DFT results

- Sr₂TiNbO₆ (space group P4/mmm), +3% biaxial strain in the (001) plane, other dimensions held: r2SCAN meta-GGA electronic density of states near the Fermi level (within about 0.2 eV) 0.240 states/eV per atom, energy relative to the unstrained structure 29.32 meV atom⁻¹, average in-plane normal stress (+ tensile, − compressive) 11.40 GPa
- Se (space group Pmma): MS2 electronic density of states near the Fermi level (within about 0.2 eV) 0.495 states/eV per atom
- Ta₃Nb₃Sn₂ (space group Pmm2), +1% uniaxial strain along [100]: DFT-LDA electronic density of states near the Fermi level (within about 0.2 eV) 1.219 states/eV per atom
- B2 TiRu, +2.4% uniaxial strain along [110], other dimensions held: r2SCAN meta-GGA electronic density of states near the Fermi level (within about 0.2 eV) 0.223 states/eV per atom, average Fermi velocity 7.217 10⁵ m/s, energy relative to the unstrained structure 8.464 meV atom⁻¹, uniaxial stress (+ tensile, − compressive) 8.489 GPa
- Sn₃Ge₇ (space group R3m), +2.25% biaxial strain in the (0001) plane, other dimensions held: DFT (PBEsol) electronic density of states near the Fermi level (within about 0.2 eV) 0.114 states/eV per atom, energy relative to the unstrained structure 10.85 meV atom⁻¹, average in-plane normal stress (+ tensile, − compressive) 2.583 GPa
- Au₃Ga₃Se₄Te₂, two-dimensional structure, on the lattice of In3Ga3Se4Te2: DFT (PBE) electronic density of states near the Fermi level (within about 0.2 eV) 0.354 states/eV per atom
- WReO₆ (space group P4/mmm), +3% biaxial strain in the (110) plane: WC electronic density of states near the Fermi level (within about 0.2 eV) 0.173 states/eV per atom, energy relative to the unstrained structure 32.90 meV atom⁻¹, average in-plane normal stress (+ tensile, − compressive) 12.27 GPa
- PdNi₃Si₄ (space group Pm), +2.4% uniaxial strain along [001]: DFT (PBE) electronic density of states near the Fermi level (within about 0.2 eV) 0.290 states/eV per atom
- VMnZn₆ (space group P4/mmm): DFT-LDA electronic density of states near the Fermi level (within about 0.2 eV) 0.414 states/eV per atom, spin polarization near the Fermi level 3.68 %, largest local spin magnetic moment μ_spin 2.056 μB
- PtMoS₄ (space group P6̄m2): GFN1-xTB (tight binding) (remark: doubtful: it relaxed to a cell whose proportions differ from the given one's by over 8%) electronic density of states near the Fermi level (within about 0.2 eV) 0.553 states/eV per atom
- InGaPSb (space group P3m1), +4.5% shear strain between [1-100] and [11-20]: PW91 electronic density of states near the Fermi level (within about 0.2 eV) 0.166 states/eV per atom, average Fermi velocity 3.536 10⁵ m/s
- RuIr (space group P4/mmm): r2SCAN meta-GGA electronic density of states near the Fermi level (within about 0.2 eV) 0.885 states/eV per atom, average Fermi velocity 7.132 10⁵ m/s